Simulation summary

Task: estimate the PBEsol result for tetragonal GdSbO4 (space group I41/a) (remark: doubtful: the cell is unstable against strain in DFT).
Answer: elastic stiffness constant C11 241.6 GPa, elastic stiffness constant C12 131.0 GPa, elastic stiffness constant C13 75.93 GPa, elastic stiffness constant C33 201.4 GPa and elastic stiffness constant C44 29.94 GPa

Task: estimate the GW (G₀W₀@HSE06) result for Sn2HfF8 (space group C2/m).
Answer: computed bandgap energy 6.9 eV

Q: What does r2SCAN+D3(BJ) give for TlGaSeTe (space group P-6m2) (-4.5% biaxial strain in the (0001) plane)?
A: The avg. in-plane stress (+ = tension) is -0.553 GPa.

Task: estimate the PET-MAD-S 1.6 (machine-learned potential) result for monoclinic Y3Sc3AsSe5 (space group Cm).
Answer: G_VRH 39.80 GPa, VRH Young's modulus 101.6 GPa, Poisson's ratio νH in the Hill approximation 0.277, longitudinal wave speed cL in a polycrystal 4.879 km s⁻¹, vt (polycrystal) 2.710 km s⁻¹ and θD^el 319.5 K

Task: estimate the r²SCAN result for hexagonal calcium iridate (CaIrO3) (space group P6322) (ε_biax = +1% in the (0001) plane).
Answer: lattice constant a 5.536 Å, c lattice constant 5.164 Å, ρ_calc 6.793 g/cm³, average nearest-neighbor distance 2.097 Å, smallest first-neighbour distance of calcium 2.383 Å and maximum distance from Ca to its first-shell neighbors 2.383 Å

Q: What does r²SCAN give for hexagonal silver hydrogen difluoride (AgHF2) (space group P63/mmc) (ε_biax = +2.4% in the (0001) plane, all other strains zero)?
A: The energy difference ΔE with respect to the unstrained lattice is 4.133 meV atom⁻¹ and the avg. in-plane stress (+ = tension) is 1.871 GPa.

Q: What does PBEsol give for Fe4Co3Mn (space group Pmmm) (remark: doubtful)?
A: The ρ_calc is 9.167 g/cm³, the average nearest-neighbor distance is 2.430 Å, the lattice constant a is 3.445 Å, the unit cell dimension b is 3.454 Å, the c lattice constant is 6.927 Å and the Co-site bond length averaged over the 12 nearest neighbours is 2.446 Å.

Task: estimate the PBEsol result for trigonal Ni2SnBi (space group P3m1).
Answer: E_form -0.2 eV per atom

Task: estimate the EAM (force field) result for tetragonal PtCuAl6 (space group P4/mmm).
Answer: bulk elastic modulus 97 GPa

As measured, UPtGa5 (P4/mmm) has a = 4.341, c = 6.813 Å (HoGa5Co type).
Q: What does PBEsol give for UPtGa5 (space group P4/mmm) (remark: not the ground state)?
A: The ρ_calc is 10.47 g/cm³, the average nearest-neighbor distance is 2.662 Å, the lattice constant a is 4.293 Å, the c lattice constant is 6.730 Å and the Pt-site bond length averaged over the 8 nearest neighbours is 2.564 Å.

Task: estimate the r²SCAN result for tetragonal Mg3Zr4Al (space group P4/mmm).
Answer: bulk elastic modulus 81 GPa

Q: What does HSE06 give for rhombohedral LuCuAl4Ge2 (space group R-3m)?
A: The near-Fermi-level density of states (DOS, window half-width ≈ 0.2 eV) is 0.130 states/eV per atom.